## S4TeZr (space group P2/m)
r2SCAN+D3(BJ) results
cell parameter a: 5.827 Å
lattice parameter b: 3.721 Å
unit-cell parameter c: 6.558 Å
density ρ: 4.053 g/cm^3
mean nearest-neighbor separation: 2.586 Å
angle between the a and c axes of the conventional cell: 90.52 deg

## V-Cr compound V2Cr3 (space group I4/mmm), -2% biaxial strain in the (001) plane
r²SCAN results
cell parameter a: 2.817 Å
unit-cell parameter c: 14.65 Å
density ρ: 7.365 g/cm^3
mean nearest-neighbor separation: 2.445 Å
shortest V–X distance (X in the first shell): 2.469 Å
longest center-to-vertex distance in the V coordination polyhedron: 2.918 Å

## Cd5S2Se2Te (space group P-1)
PBEsol results
cell parameter a: 3.953 Å
lattice parameter b: 6.893 Å
unit-cell parameter c: 8.911 Å
density ρ: 6.806 g/cm^3
mean nearest-neighbor separation: 2.708 Å

## Rh5Ge (space group C2/m), at 3 GPa
r²SCAN results
cell parameter a: 4.649 Å
lattice parameter b: 8.090 Å
unit-cell parameter c: 4.622 Å
density ρ: 11.89 g/cm^3
mean nearest-neighbor separation: 2.665 Å
shortest Ge–X distance (X in the first shell): 2.664 Å

## Cd3S6Te2Zn5 (space group P3m1), +0.8% biaxial strain in the (0001) plane
HSE06 results
cell parameter a: 4.120 Å
unit-cell parameter c: 26.61 Å
density ρ: 4.718 g/cm^3
mean nearest-neighbor separation: 2.438 Å
shortest Te–X distance (X in the first shell): 2.593 Å
longest center-to-vertex distance in the Te coordination polyhedron: 2.819 Å

## Pb4SSnTe4 (space group I4/mmm), -2.4% uniaxial strain along [001]
HSE06 results
cell parameter a: 4.542 Å
unit-cell parameter c: 31.09 Å
density ρ: 7.718 g/cm^3
mean nearest-neighbor separation: 3.044 Å
shortest Sn–X distance (X in the first shell): 3.057 Å
longest center-to-vertex distance in the Sn coordination polyhedron: 3.211 Å

## lithium cobalt chromium oxide (Li2CoCrO4) (space group C2/m), +1% uniaxial strain along [001]
PBEsol results
cell parameter a: 9.556 Å
lattice parameter b: 2.819 Å
unit-cell parameter c: 4.963 Å
density ρ: 4.759 g/cm^3
mean nearest-neighbor separation: 1.962 Å
shortest O–X distance (X in the first shell): 1.922 Å

## D024 Pt3Ti (space group P63/mmc), +1.5% biaxial strain in the (10-10) plane
r²SCAN results
cell parameter a: 5.527 Å
unit-cell parameter c: 9.183 Å
density ρ: 17.08 g/cm^3
mean nearest-neighbor separation: 2.761 Å
shortest Ti–X distance (X in the first shell): 2.763 Å
longest center-to-vertex distance in the Ti coordination polyhedron: 2.820 Å
expt.: unstrained Pt3Ti (D0_24, Ni3Ti type, P63/mmc): a = 5.52, c = 9.029 Å

## Co2NiRu3TiW (space group I212121)
r²SCAN results
cell parameter a: 5.250 Å
lattice parameter b: 5.251 Å
unit-cell parameter c: 14.81 Å
density ρ: 11.57 g/cm^3
mean nearest-neighbor separation: 2.566 Å
shortest Ru–X distance (X in the first shell): 2.572 Å

## hexagonal close-packed Ru, -0.8% biaxial strain in the (0001) plane
r²SCAN results
cell parameter a: 2.685 Å
unit-cell parameter c: 4.290 Å
density ρ: 12.53 g/cm^3
mean nearest-neighbor separation: 2.647 Å
shortest Ru–X distance (X in the first shell): 2.647 Å
longest center-to-vertex distance in the Ru coordination polyhedron: 2.685 Å
expt.: unstrained Ru (hex, P63/mmc): a = 2.7 Å; unstrained Ru (hexagonal, P63/mmc): density 12.45 g/cm³

## GeN2Ti4 (space group Cmcm)
r²SCAN results
cell parameter a: 3.189 Å
lattice parameter b: 10.21 Å
unit-cell parameter c: 10.63 Å
density ρ: 5.608 g/cm^3
mean nearest-neighbor separation: 2.153 Å

## copper indium telluride (CuInTe2) (space group Pmn21), -3% biaxial strain in the (001) plane
r²SCAN results
cell parameter a: 4.293 Å
lattice parameter b: 8.605 Å
unit-cell parameter c: 6.433 Å
density ρ: 6.059 g/cm^3
mean nearest-neighbor separation: 2.610 Å
shortest Cu–X distance (X in the first shell): 2.552 Å
expt.: unstrained CuInTe2 (chalcopyrite, I-42d): density 6.1 g/cm³